compound	space group	system	method	result
W2NiRu	Pmmn, #59	-	DFT (r2SCAN)	calculated electronic band gap 0.0 eV
Ba2Ru2Cu4P5	I4/mmm, #139	metal: Ba	DFT (r2SCAN)	reduction potential vs. Ba 1.09 V; theoretical Ba capacity of the first reduction plateau 39 mAh/g; oxidation potential vs. Ba metal 1.12 V; Ba capacity of the first oxidation step 39 mAh/g